{"compound": "monoclinic K₂TeCl₆", "system": "p-type carriers", "method": "HSE06 + SOC", "absolute Seebeck coefficient S(T = 600 K) at doping level N = 1e+18 cm⁻³ [μV K⁻¹]": 741, "absolute Seebeck coefficient S(T = 600 K) at doping level N = 1e+19 cm⁻³ [μV K⁻¹]": 542, "absolute Seebeck coefficient S(T = 600 K) at doping level N = 1e+20 cm⁻³ [μV K⁻¹]": 345, "absolute Seebeck coefficient S(T = 600 K) at doping level N = 1e+21 cm⁻³ [μV K⁻¹]": 151}
{"compound": "CaGeN₂", "space_group": "I4̄2d, no. 122", "system": "n-type carriers", "method": "HSE06 + SOC", "absolute Seebeck coefficient S(T = 600 K) at doping level N = 1e+18 cm⁻³ [μV K⁻¹]": -432, "absolute Seebeck coefficient S(T = 600 K) at doping level N = 1e+19 cm⁻³ [μV K⁻¹]": -239, "absolute Seebeck coefficient S(T = 600 K) at doping level N = 1e+20 cm⁻³ [μV K⁻¹]": -85}
{"compound": "ZrLa₂S₅", "space_group": "Pnma, no. 62", "system": "n-type carriers", "method": "HSE06 + SOC", "absolute Seebeck coefficient S(T = 600 K) at doping level N = 1e+18 cm⁻³ [μV K⁻¹]": -536, "absolute Seebeck coefficient S(T = 600 K) at doping level N = 1e+19 cm⁻³ [μV K⁻¹]": -340, "absolute Seebeck coefficient S(T = 600 K) at doping level N = 1e+20 cm⁻³ [μV K⁻¹]": -160, "absolute Seebeck coefficient S(T = 600 K) at doping level N = 1e+21 cm⁻³ [μV K⁻¹]": -44}
{"compound": "CaSeO₄", "space_group": "Cmce, no. 64", "system": "p-type carriers", "method": "r2SCAN + SOC", "absolute Seebeck coefficient S(T = 600 K) at doping level N = 1e+18 cm⁻³ [μV K⁻¹]": 794, "absolute Seebeck coefficient S(T = 600 K) at doping level N = 1e+19 cm⁻³ [μV K⁻¹]": 596, "absolute Seebeck coefficient S(T = 600 K) at doping level N = 1e+20 cm⁻³ [μV K⁻¹]": 398, "absolute Seebeck coefficient S(T = 600 K) at doping level N = 1e+21 cm⁻³ [μV K⁻¹]": 207}